N$_3$PbSr$_4$Ta [P2$_1$] by r2SCAN -> mass per unit volume 5.29 g/cm^3, energy relative to competing phases 86 meV/atom, atomisation energy per atom 4.64 eV/atom
Ga4Ge3O12 [Pnma] by HSE06 -> calculated smallest direct gap 4.13 eV, calculated energy gap including spin-orbit interaction 3.99 eV, mass per unit volume 5.20 g/cm^3, energy relative to competing phases 117 meV/atom
CoGe$_4$Ni$_3$Zr$_4$ [P$\bar{4}$3m] by r2SCAN -> shear modulus of elasticity 82 GPa, modulus of elasticity 208 GPa
Co$_2$O$_3$ (cobalt(III) oxide) [Cm] by r²SCAN+U+rVV10 -> shear modulus of elasticity 67 GPa, modulus of elasticity 180 GPa
GaInO$_8$Zn$_5$ [P2$_1$/m] by r2SCAN -> V/N 11.8 A^3/atom
As$_3$Be$_4$Cs [P4/mmm] by r²SCAN+rVV10 -> formation enthalpy -0.37 eV/atom
AlCu$_{14}$Sc [Pmm2] by r2SCAN -> formation enthalpy -0.06 eV/atom
Au$_2$NZr$_2$ [R$\bar{3}$m] by r2SCAN -> formation enthalpy -0.97 eV/atom
Cr$_3$Mo$_2$O$_{12}$ [Pbcn] by r2SCAN -> formation enthalpy -2.09 eV/atom
dehydroxylated pyrophyllite (Al2Si4O11) [P-1] by r²SCAN+U+rVV10 -> calculated smallest direct gap 4.84 eV
C$_3$Mo$_3$Ti [Pm$\bar{3}$m] by r2SCAN -> formation enthalpy -0.31 eV/atom
Ca$_2$NiPd$_2$ [Immm] by r2SCAN -> net magnetization 0.00 μB/atom